Simulation summary

Chromium at the silicon position in sinoite (disilicon dinitride oxide) (net spin 3 μB at charge -3 and 4 μB at charge -4) was studied in DD-r²SCAN (remark: one charge is never the lowest (negative U); the same atoms are lower as another defect; the spin is unsure; an unsure charge correction), where its mass-weighted displacement ΔQ between the charge states (-3/-4) equals 1.56 amu^½ Å and its largest displacement of an atom between the charge states (-3/-4) equals 0.13 Å.
Nickel at the gallium position in zinc-blende gallium(III) phosphide (F4̄3m) (net spin 2 μB at charge -1 and 1 μB at charge -2) was studied in HISS, where its mass-weighted displacement ΔQ between the charge states (-1/-2) equals 1.73 amu^½ Å and its largest displacement of an atom between the charge states (-1/-2) equals 0.12 Å.
The chlorine–carbon complex (Cl_C–C_Si) in 4H-silicon carbide (on the hexagonal site of C and the quasi-cubic site of Si, net spin 1 μB at charge +2 and 0 μB at charge +1, in a metastable form at charge +2) was studied in HSE06, where its mass-weighted displacement ΔQ between the charge states (+2/+1) equals 1.10 amu^½ Å and its largest displacement of an atom between the charge states (+2/+1) equals 0.21 Å.
The hydrogen–vacancy complex (Hᵢ–V_As) in zinc-blende gallium(III) arsenide (F4̄3m) (net spin 1 μB at charge +1 and 0 μB at charge 0) was studied in DD-r²SCAN (remark: one charge is never the lowest (negative U)), where its mass-weighted displacement ΔQ between the charge states (+1/0) equals 10.41 amu^½ Å and its largest displacement of an atom between the charge states (+1/0) equals 0.91 Å.
The antimony–bismuth complex (Sb_Si–Bi_Si) in c-silicon (net spin 0 μB at charge +2 and 1 μB at charge +1) was studied in HSE06 (remark: the pair isn't bound at some charges), where its mass-weighted displacement ΔQ between the charge states (+2/+1) equals 1.12 amu^½ Å and its largest displacement of an atom between the charge states (+2/+1) equals 0.08 Å.
Within HSE06, titanium at the yttrium position in C-type yttrium(III) oxide (on the Y site with 6 O neighbours at a mean 2.28 Å, net spin 1 μB at charge +2 and 0 μB at charge +1, in a metastable form at charge +1) is found to have a mass-weighted displacement ΔQ between the charge states (+2/+1) of 3.59 amu^½ Å and a largest displacement of an atom between the charge states (+2/+1) of 0.48 Å.
Within HSE06, an oxygen vacancy in ceria (cerium(IV) oxide) (Fm3̄m) (net spin 0 μB at charge +2 and 1 μB at charge +1) is found to have a mass-weighted displacement ΔQ between the charge states (+2/+1) of 1.35 amu^½ Å and a largest displacement of an atom between the charge states (+2/+1) of 0.12 Å.
Phosphorus at the oxygen position in wurtzite zinc(II) oxide (P6₃mc) (net spin 1 μB at charge +6 and 0 μB at charge +5) was studied in HSE06 (remark: it has rearranged away from the named sites; the same atoms are lower as another defect; an unsure charge correction), where its mass-weighted displacement ΔQ between the charge states (+6/+5) equals 8.73 amu^½ Å and its largest displacement of an atom between the charge states (+6/+5) equals 0.64 Å.
The vacancy–phosphorus complex (V_Si–P_Si) in α-quartz silicon dioxide (net spin 1 μB at charge -2 and 0 μB at charge -3, in a metastable form at charge -3) was studied in HSE06 (remark: one charge is never the lowest (negative U); an unsure charge correction), where its mass-weighted displacement ΔQ between the charge states (-2/-3) equals 7.16 amu^½ Å and its largest displacement of an atom between the charge states (-2/-3) equals 1.15 Å.
Within r2SCAN, Al on Hf's site in HfZrO4 (Pc) (net spin 2 μB at charge +1 and 1 μB at charge 0) (remark: the same atoms are lower as another defect; one charge would lose its carrier to a band) is found to have a mass-weighted displacement ΔQ between the charge states (+1/0) of 3.26 amu^½ Å and a largest displacement of an atom between the charge states (+1/0) of 0.42 Å.
Cobalt at the magnesium position in periclase (magnesia) (net spin 0 μB at charge +1 and 1 μB at charge 0, in a metastable form at charge 0) was studied in r2SCAN (remark: the spin is unsure; a lower electronic state was found), where its mass-weighted displacement ΔQ between the charge states (+1/0) equals 1.42 amu^½ Å and its largest displacement of an atom between the charge states (+1/0) equals 0.16 Å.
Manganese at the titanium position in anatase titania (I4₁/amd) (net spin 3 μB at charge 0 and 4 μB at charge -1) was studied in DD-r²SCAN, where its mass-weighted displacement ΔQ between the charge states (0/-1) equals 1.57 amu^½ Å and its largest displacement of an atom between the charge states (0/-1) equals 0.13 Å.